Computed values

Crystal; Space group; Case; Method; Remark; Result
methylated amorphous SiO2 (a model of SiOCH), with 2.8 Si-CH3 and 1.4 OH per nm²; -; "reaction O-H* + Ru(chd)(CO)3 → O-Ru(CO)3(chd·H)* (Ru(chd)(CO)3 = tricarbonyl(1,3-cyclohexadiene)ruthenium) at a full inhibitor layer of (dimethylamino)trimethylsilane (bound by SiMe3(NMe2) + H* → SiC3H9* + C2H7N; 0.7 per nm²), 1.45 nm² cell"; ωB97M-V//r²SCAN+rVV10; "not checked against measurements; from a constrained structure, not a true saddle; one patch of a glass that a learned potential made; the slab may have a lower form"; "ΔE‡ relative to the separated reactants 3.39 eV; activation barrier from the adsorbed state 4.09 eV; ETS(inhibited) − ETS(uninhibited), each at its best site 2.83 eV"
the aqueous reaction HF + [In(OH)3(NH2)]⁻ → NH3 + [InF(OH)3]⁻; -; undissociated molecules at 1 mol/L in pure water, no explicit solvent; LC-ωPBE-D3(BJ)/SMD//B3LYP-D4; "checked against only a few measurements; the continuum hydrates HF too weakly; continuum solvation is poor at so high a charge"; Gibbs free energy change for the reaction at 25 °C -100.5 kJ/mol
interstitial Co in a-SiCN:H with 39 at.% H; -; EF = E_CBM − Eg/2; HSE06 on r²SCAN geometries; "not checked against measurements; the glass is a bond-switching model"; equilibrium charge state 1 e
thermal ALD of PtSi on Si-terminated PtSi(011) (axes b < a < c) from Pt(CH3)2(cod), then SiH3N(CH3)2; -; doses: 10 Pa for 2 s then 100 Pa for 10 s, with 5 s purges, cod: 1,5-cyclooctadiene; a mean-field microkinetic model on RPBE//rev-vdW-DF2 (worse than guessing on published processes); "this model missed its lab check; growth from the precursor alone may be false; the model has no sink for the precursor's carbon, so any that stays limits growth; saturation is unsure, as dense layers rebuild the surface; no growth of PtSi, with solid C favoured; that may be false, as this functional puts deposition too far uphill; not yet steady"; "net Pt deposition per ALD cycle at 200 °C 0.00 atoms/nm²; net Si deposition per ALD cycle at 200 °C 0.00 atoms/nm²; net Pt deposition per ALD cycle at 300 °C 0.0058 atoms/nm²; net Si deposition per ALD cycle at 300 °C 0.0058 atoms/nm²"
amorphous HfO2 with 6.7 OH per nm²; -; "reaction MeSH → SMe* + H* (by S-H scission; MeSH = methanethiol), 1.19 nm² cell, gas at 10 Pa"; transition-state theory on r²SCAN+rVV10; "this method missed its lab check on sticking probabilities; one patch of a glass that a learned potential made; other bonds change too; the product can fall back, so it assumes a further step that takes 1 s; with estimated vibrations"; "log10 of the site-normalized net reaction rate in s⁻¹ at 150 °C, with competing channels neglected -3.9; log10 of the site-normalized net reaction rate in s⁻¹ at 250 °C, with competing channels neglected -5.5; log10 of the site-normalized net reaction rate in s⁻¹ at 350 °C, with competing channels neglected -6.6; log10 of the site-normalized net reaction rate in s⁻¹ at 450 °C, with competing channels neglected -7.3"
second intermediate in the aqueous cleavage of the Si-O bond of SiF3-OSi(CH3)3 (a cluster model of a silylated oxide or low-k film) by water (helped by H3PO4); -; "3 further explicit waters, etchant at 1 mol/L, associative path; at this point: adduct"; B3LYP-D4/C-PCM; -; Si–O distance to the leaving group 1.649 Å
Ru(10-15) with adsorbed RuO(OH); -; -; r²SCAN+rVV10//rev-vdW-DF2; the same calculation in rev-vdW-DF2 missed its lab check; formation energy w.r.t. Ru(s) + H2O(g) + H2(g) -1.06 eV
low-density amorphous structure of InGaZnO4 at 4.75 grams per cubic centimetre; -; "O atom (bonded to 1 In, 1 Ga and 1 Zn; 2.65 Å from the defect) at interstitial H (charge -1; as H on metal; nearest metals Ga at 1.6 Å, Zn at 2.4 Å, Ga at 3.3 Å, Zn at 3.4 Å and Zn at 3.5 Å)"; r²SCAN; "such values missed their lab check; a learned potential made the glass; usually not the lowest form at this charge"; "¹⁷O quadrupolar coupling constant C_Q 4.02 MHz; quadrupolar asymmetry parameter ηQ 0.45"
bare silicon (001) wafer surface, 2×1 reconstructed; -; "reaction Si2H6(g) → SiH3* + SiH3* (dissociative adsorption; the two halves go to the two atoms of one dimer) at whichever two nearby dimer atoms give the lowest path (bare Si and bare Si), cell cross-section 2.36 nm² parallel to the surface"; r²SCAN+rVV10; not checked against measurements; "adsorption energy of the reactant before it reacts (negative values mean binding) -0.63 eV; E_rxn (product vs. separated reactants) -2.56 eV"
chlorine occupying one selenium site in a single layer of 2H-WSe2 in vacuum with both in-plane lattice constants expanded by 2%; -; -; HSE; -; "equilibrium charge state at midgap 1 e; highest thermodynamically stable charge state 1 e; minimum stable charge state 0.00 e"
AlH(CH3)2 + Si2Cl6 → AlH(SiCl3)(CH3) + SiCl3CH3 (silylation, gas phase); -; -; PBE0-D3(BJ)//ωB97X-D3(BJ); not checked against measurements; H(products) − H(reactants) at 298 K -31.3 kJ/mol
non-crystalline In-Zn oxide of metal composition In:Zn = 1:1; -; "O atom (neighbours Zn at 1.96 Å (which has 4 O), In at 2.12 Å (5 O), In at 2.13 Å (5 O), In at 2.23 Å (5 O); 3.53 Å from the defect) at an O vacancy (charge +2; the missing O was bonded to 4 In; nearest metals In at 1.8 Å, In at 2.3 Å, In at 2.7 Å, In at 2.7 Å and In at 3.4 Å)"; r²SCAN; "not checked against measurements; a learned potential made the glass; the structure isn't a minimum in HSE06; includes a lasting rearrangement of the glass; without the cell's charged background, about 0.2 eV higher per unit of positive charge; with the core hole its sign may differ"; "O 1s binding energy shift without final-state effects, relative to the O average in the defect-free film 0.37 eV; initial-state O 1s core-level binding energy shift relative to the same atom in the defect-free structure -0.46 eV"
α-Al2O3; -; Ag_i diffusion, path: the lowest for long-range travel, charge +2; HSE; "a rival form or path lies close; not checked against measurements"; migration volume ΔVm = ∂Em/∂P 4.9 Å^3
NiAl; Pm-3m; in shear on (123) along [11-1], other stresses relaxed; r²SCAN; -; "minimum Ni–Ni distance at maximum stress among atoms that are neighbors in the unstrained crystal 2.58 Å; length of the longest original Ni–Ni bond at the stress maximum 3.42 Å; minimum Al–Al distance at maximum stress among atoms that are neighbors in the unstrained crystal 2.58 Å; length of the longest original Al–Al bond at the stress maximum 3.42 Å; d_min(Ni–Al) at peak stress (neighbor pairs of the unstrained lattice) 2.48 Å; maximum Ni–Al bond length at peak stress (bonds as defined in the unstrained crystal) 2.70 Å"
H2* → 2 H* on Zn-precovered Ir(111) (15.5 Zn/nm²); -; 1.03 nm² of surface per periodic cell; r²SCAN+rVV10//rev-vdW-DF2; not checked against measurements; surface reaction energy ΔE, each adsorbate in its own cell 0.59 eV
gas-phase dissociation InMe2(SiH3) → InMe2 + SiH3; -; -; ωB97M-V//ωB97X-D3(BJ); not checked against measurements; bond dissociation energy at 0 K 2.71 eV
the reaction SiN(C(CH3)(NCH(CH3)2))(CH(CH3)2)* → iPr-amd* + Si* on Co/Si-terminated CoSi(100); -; iPr-amd: N,N'-diisopropylacetamidinate; harmonic transition-state theory on rev-vdW-DF2; "this method missed its lab check on barriers; no saddle, as the path falls straight to the products"; "log10(kf/s⁻¹) at 200 °C 11.2; log10(kf/s⁻¹) at 300 °C 11.3; log10(kf/s⁻¹) at 400 °C 11.4; log10 of the reverse rate constant in s⁻¹ at 300 °C, per site at unit coverages 7.0"
the reaction Si2H6* + Cl* → SiH3SiH2* + HCl* on Rh(111) precovered with 4.0 Cl per nm²; -; 1.01 nm² cell; harmonic transition-state theory on optB88-vdW//rev-vdW-DF2; "the same calculation in rev-vdW-DF2 missed its lab check on clean surfaces' barriers; it may split as it lands; the path may rise further; only an estimate, as no saddle converged; further bonds break past the saddle"; "lg(kf/s⁻¹) at 200 °C, site-normalised, unit coverages 12.5; lg(kf/s⁻¹) at 300 °C, site-normalised, unit coverages 12.4; lg(kf/s⁻¹) at 400 °C, site-normalised, unit coverages 12.4"
adsorbed CH3CH(CH3)N on Ni/Si-terminated NiSi(111); -; -; r²SCAN+rVV10//rev-vdW-DF2; the same calculation in rev-vdW-DF2 missed its lab check; ΔEf (vs. CH4(g), NH3(g), H2(g)) 1.24 eV
gas-phase ligand exchange Cu(dmap)2 + BH3 → CuH(dmap) + BH2OCH(CH2N(CH3)2)(CH3); -; dmap: 1-dimethylamino-2-propoxide; ωB97X-D3(BJ); -; "S(products) − S(reactants) at 298 K and 1 bar 34.7 J/(mol K); ΔZPE_rxn 12.8 kJ/mol"
Ti in place of one Mo atom 2.1 Å below the Mo(110) surface; -; -; BEEF-vdW on rescaled rev-vdW-DF2 geometries; the same calculation in rev-vdW-DF2 missed its lab check on pure metals; "formation energy of substitutional Ti on the Mo site (referenced to the elemental solids) -0.88 eV; E_segr from a like site at 4.4 Å depth to this site (negative if exothermic) -0.01 eV"
amorphous phase of In-Ga-Zn-O with 1:4:1 cation stoichiometry; -; "O atom (bonded to 2 Ga and 1 Zn; 3.95 Å from the defect) at interstitial H (charge -1; as a hydroxyl; nearest metals Ga at 2.4 Å, Ga at 2.4 Å, Ga at 2.5 Å, In at 2.7 Å and In at 2.9 Å)"; r²SCAN; "such values missed their lab check; a learned potential made the glass; metals trap two of the electrons, and in HSE06 such forms are almost never as stable as charge +1; includes a lasting rearrangement of the glass; the sign means little, as η is near 1"; "¹⁷O quadrupolar coupling constant C_Q -5.67 MHz; quadrupolar asymmetry parameter ηQ 0.91"
one N atom replacing one O atom in amorphous In-Ga-Zn oxide (In:Ga:Zn atomic ratio 2:1:1); -; O site with original O–In bond lengths of 2.10, 2.17, 2.19 and 2.38 Å, EF at the CBM, referenced to ½N2 and ½O2; DD-PBE0; "a learned potential made the glass; not checked against measurements, and a related check on crystals missed; a single hole may be bound too weakly; one site in one model"; formation energy in charge state 0 4.69 eV
the transition state of the gas-phase protolysis MoH2Cp2 + HCOOH → MoH2(HCOO)Cp + CpH; -; singlet path; ωB97X-D3(BJ); -; "interatomic distance R(H-C) of the incipient bond 1.13 Å; MBO(H···C) for the bond being formed 0.86"